According to r2SCAN+U, FeKO4Pt (space group Pmmn) has an elastic shear modulus of 34 GPa and a modulus of elasticity of 90 GPa.